Computed values

Within RPBE + dilute-defect thermodynamics, titanium disilicide (TiSi2) in Cmcm, #63 (Si-rich by 0.2 at.%) (remark: the same calculation in r2SCAN missed its lab check on diffusion in compounds; a lower path may exist) is found to have an effective diffusion activation energy, Ti vacancy mechanism, c direction, 300 °C, including vacancy formation and migration of 3.81 eV, a Q_eff for c-axis diffusion via divacancies at 300 °C, E_f + E_m of 3.39 eV and an effective activation energy of Ti interstitial diffusion along the c axis at 300 °C (formation + migration) of 7.39 eV.

pentatitanium trisilicide (Ti5Si3) in P6_3/mcm, #193 (Ti-rich by 0.2 at.%) was studied in r2SCAN + dilute-defect thermodynamics (remark: this method missed its lab check on diffusion in compounds), where its in-plane (⟂ c) effective diffusion activation energy at 300 °C, Ti vacancy mechanism, including formation and migration terms equals 6.45 eV.